DFT results

amorphous Hf77Ti23 oxide | r²SCAN+rVV10 (remark: a learned potential made the glass) | mass density ρm 8.390 g/cm³ | tensile modulus 147 GPa | average cation CN 6.31 | mean bond distance 2.077 Å | ΔEf -3.64 eV per atom